First-principles data

SnCdO2 (P4mm), at 6 GPa
functional: r2SCAN+rVV10
remark: doubtful: the gap is so narrow that the bands may be inverted
average electron effective mass: 0.33 mₑ

Pb4ZnSnTe6 (P-3m1)
functional: PBE0
calculated Eg: 1.12 eV

monoclinic Cd6SSe2Te3 (Cm, #8), biaxially strained by -2.25% in the (001) plane
functional: HSE06@PBE
calculated Eg: 0.90 eV

Cr3InO4Cl4, two-dimensional (2D) nanosheet, under an in-plane biaxial strain of +0.75%
functional: DFT-PBE
remark: doubtful
CBM depth below vacuum: 4.64 eV